Computed values

r2SCAN+rVV10//rev-vdW-DF2 run on Ru(Me-amd)2(CO)2 adsorbed on Ru(10-15) precovered with 11.8 H per nm², 1.69 nm² cell, Me-amd: N,N'-dimethylacetamidinate (remark: the same calculation in rev-vdW-DF2 missed its lab check on clean surfaces; an adsorbed state may be short-lived) finished: adsorbate binding energy (negative = attractive) = -5.07 eV, adsorption energy difference from the bare surface (positive if weaker) = 1.37 eV